Simulation summary

At the ωB97X-D3(BJ) level, gaseous SiCl3(OCH2CF3) (name: trichloro(2,2,2-trifluoroethoxy)silane) shows a widest Cl–Si–O angle of 110 °.
At the ωB97X-D3(BJ) level, gaseous SiCl3(OtBu)⁺ (doublet, cation of: (tert-butoxy)trichlorosilane) shows a widest Cl–Si–O angle of 108 °.
At the ωB97X-D3(BJ) level, gaseous SiCl3(OSiH3)⁻ (doublet, anion of: trichloro(siloxy)silane) shows a largest Cl-Si-O angle (at the central atom) of 104 degrees.